Simulation summary

O_i point defect near the interface of a-HfO2 on a-In2O3, a-HfO2 side, 0.3 Å from interface 2, nearest neighbors 1 Hf and 2 O (q = +2), 3 Hf (q = -2); hybrid DFT (HSE06) (remark: one site in one model; the glass itself may hold the carrier; this method missed its lab check); +2/0 CTL referenced to the VBM of amorphous In2O3: 0.68 eV; EC − Et (+2/0, a-In2O3): 1.36 eV; +2/0 CTL referenced to the VBM of amorphous HfO2: 0.68 eV; EC − Et (+2/0, a-HfO2): 4.87 eV